According to DD-PBE0 on HSE06 geometries, the Sb$_\text{Si}$–N$_\text{i}$ complex in Si-I (charge +1, spin 1/2, about Cs symmetry, nucleus: Si with 4 Si at 2.33 to 2.36 Å, 3.72 Å from the atom with the most spin, mean of 2 alike) (remark: sensitive to the k-mesh) has a net unpaired spin inside the atomic Voronoi polyhedron of 0.031 electrons.
At the rev-vdW-DF2 with HSE06 band edges level, Ti$_\text{Hf}$ in zircon-type HfSiO$_{4}$ (each chemical potential set to the energy per atom of the pure element) (remark: not checked against measurements) shows a ΔH$_{f}$ (E$_{F}$ = E$_{VBM}$ + E$_{g}$/2) of 2.35 eV and a defect charge state q (E$_{F}$ at midgap) of 0.00 e.
According to r²SCAN on HSE06 geometries, Mn$_\text{Ga}$ in β-Ga$_{2}$O$_{3}$ [C2/m] (charge 0, spin 2, on the Ga site with 6 O at a mean 2.00 Å, about C1 symmetry, nucleus: Ga with 4 O at 1.83 to 1.87 Å, 3.31 Å from the atom with the most spin) (remark: the isotropic part lacks core polarization; in a test radical the isotropic part was over 25% off the all-electron value) has a Fermi contact term for ⁶⁹Ga of 11.8 MHz and a b(⁶⁹Ga) (axial hf term, A∥ = a + 2b) of 0.72 MHz.
According to PBEsol on r²SCAN+rVV10 geometries, Y in place of Hf at the 180° domain wall on (010) in polar orthorhombic (Pca21) HfO2 (with the tetragonal pattern reversed and the polar layers in register, which is locally Pbca, charge -1, defect at (0, 0, 0) of the non-polar parent's cell, one defect per 53 Å² of wall) (remark: not checked against measurements; uncorrected for its images' field, which can attract the wall) has a defect binding energy at the domain wall, where positive values favor binding of 0.039 eV and a magnitude of the energy change of the defect from one domain to the other of 0.000 eV.
According to r²SCAN, an O atom (bonded to 1 In, 1 Ga and 1 Zn; 2.93 Å from the defect) at an O vacancy (charge 0; the missing O was bonded to 1 Ga and 2 Zn; nearest metals Zn at 1.5 Å, Ga at 1.7 Å, Zn at 1.9 Å, Zn at 3.2 Å and Zn at 3.5 Å) in a-InGaZnO$_{4}$ cooled at a rate of 3 × 10¹² K/s (remark: not checked against measurements; a learned potential made the glass; with the core hole its sign may differ) has an initial-state contribution to the O 1s binding energy shift from the average over O atoms in the defect-free film of -0.32 eV and an initial-state contribution to the O 1s binding energy shift, referenced to the same atom with no defect present of 0.13 eV.
According to rev-vdW-DF2, a 4-atom W cluster on α-cristobalite SiO$_{2}$(101) at 4.9 F nm⁻² (lowest total energy among the structures sampled, no cluster-surface reaction) (remark: the same calculation in r2SCAN+rVV10 missed its lab check; a much lower form may have been missed; rests on an intact structure that is metastable against reacting with the surface; a cluster changed between flat and heaped in this method) has a per-atom dissociation energy of the supported cluster into isolated adatoms of 4.26 eV, an E/atom above the bulk metal of 4.25 eV, an average energy per atom needed to remove all atoms of the cluster from the surface to vacuum as free atoms of 4.48 eV and a splitting energy into 2-atom + 2-atom adsorbed clusters of 5.47 eV.
At the ωB97M-V//PBE0-D3(BJ) level, the gas-phase reaction [ZnEtCl]2 → 2 ZnEtCl (remark: not checked against measurements) shows a reaction enthalpy for dissociation at 298 K of 69.0 kJ mol⁻¹, a reaction free energy at 298 K and 1 bar of 22 kJ mol⁻¹, a reaction free energy at 500 K and 1 bar of -14 kJ mol⁻¹ and a reaction free energy at 700 K and 1 bar of -49 kJ mol⁻¹.
At the r²SCAN+rVV10 level, the antipolar Pbca phase of ZrO$_{2}$ with 3.12% of the cations replaced by La, another 3.12% by Y and 1.56% of the O atoms removed for charge compensation (zero pressure, one Zr$_{30}$LaYO$_{63}$ SQS) (remark: not checked against measurements) shows a shortest pseudocubic lattice parameter of 5.049 angstrom, an intermediate axis length of the pseudocubic unit cell of 5.117 angstrom and a longest pseudocubic lattice parameter of 5.279 angstrom.
At the rev-vdW-DF2//r²SCAN+rVV10 level, MoO2Cl2 adsorbed on a full inhibitor layer of (dimethylamino)trimethylsilane (bound by SiMe3(NMe2) + H* → SiC3H9* + C2H7N; 2.7 per nm²) on amorphous Al$_{2}$O$_{3}$ surface bearing 7.2 OH groups per nm² (simulation cell cross-section 1.11 nm²) (remark: not checked against measurements; one patch of a glass that a learned potential made; the slab has a lower form) shows a molecular ΔE$_{ads}$ (negative for binding) of -0.51 eV.
According to PBEsol ΔSCF on r²SCAN+rVV10 geometries, a C atom (in C9H15Pt; bonded to 3 C and Pt) of the adsorbed product of the step Pt(MeCp)Me3 → C9H15Pt* + H* (Pt(MeCp)Me3 dissociates at a C-H bond of the ring's methyl) on pristine ruthenium (0001) substrate (adsorption density 0.99 nm⁻²) (remark: not checked against measurements; the product may have lower forms) has a core-level C 1s binding-energy shift (relative to C bonded to 3 C and Pt in gaseous Pt(MeCp)Me3, after adding the adsorbate-free surface's work function) of 0.00 eV.
At the r²SCAN level, N on O's site in amorphous In-Ga oxide (In:Ga = 2:1) (at an O site originally bonded to Ga at 1.85 Å, Ga at 1.87 Å, In at 2.30 Å, Fermi level at the conduction band minimum, against ½N2 and ½O2) (remark: a learned potential made the glass; not checked against measurements, and a related check on crystals missed; one site in one model; may include the glass's own relaxation) shows a formation energy in charge state +1 of 4.98 eV and a formation energy in charge state -1 of 4.41 eV.
According to HSE, an adatom of S on free-standing monolayer phosphorene (remark: not checked against measurements) has a binding energy of the free neutral atom to the sheet (positive if bound) of 2.79 eV.
According to GGA-PBEsol, Zr at the Σ9 symmetric tilt boundary with GB plane (221) and tilt axis [1$\bar{1}$0] in bcc Mo (A = 0.89 nm² per solute) (remark: only its sign in r2SCAN was checked against measurements) has a Rice-Wang strengthening energy per solute atom (positive = strengthening, negative = embrittling), solute left at its as-cleaved site of 0.27 eV.
According to scalar-relativistic r²SCAN, a free pair of neutral vanadium and tantalum atoms (classical trajectories on the repulsive branch of the lowest potential curve found, V impinging on stationary Ta, laboratory impact energy) (remark: not checked against measurements) has a −(1/N)(dE/dx)_n at E = 128 eV of 168 eV Å², a −(1/N)(dE/dx)_n at E = 384 eV of 335 eV Å², a −(1/N)(dE/dx)_n at E = 1282 eV of 649 eV Å² and a −(1/N)(dE/dx)_n at E = 3845 eV of 1060 eV Å².
According to DD-r²SCAN, W$_\text{i}$ in 4H-SiC (spin magnetic moments of 1 and 0 μB in charge states +1 and 0, respectively) (remark: such values missed their lab check) has a free-to-bound emission linewidth at 0 K (electron capture in charge state +1) of 0.34 eV and a photoluminescence linewidth at 0 K for recombination of a valence-band hole with the defect in charge state 0 of 0.38 eV.
According to rev-vdW-DF2, MoONCl$_{2}$ on β-Mo$_{2}$N(001) with both Mo and N atoms in the terminating layer has a shortest adsorbate-surface Mo-Mo bond length of 2.72 angstrom, a nearest surface Mo distance from adsorbate Cl of 2.46 angstrom, a nearest surface Mo distance from adsorbate N of 1.96 angstrom, a nearest surface Mo distance from adsorbate O of 1.91 angstrom, a longest molybdenum-chlorine bond length in the adsorbate of 2.63 angstrom and a r(Mo–N) within the adsorbate of 1.78 angstrom.